Computed values

(101)-oriented α-cristobalite SiO2 with a single-silanol surface concentration of 4.9 × 10¹⁴ cm⁻², surface O atom (bonded to Si, and to Nb of the adsorbate; 0.1 Å below the adsorbate-free surface's top heavy atom) beside reacted Nb(NtBu)(NEt2)3 (turned into C16H41N4Nb (with H2 from the slab, on O)), 0.61 nm⁻² coverage / r2SCAN on r2SCAN+rVV10 geometries (remark: other products may be lower) / ground-state QTAIM charge of O: -1.47 e / O Bader charge (core-hole state, incl. hole charge): -0.85 e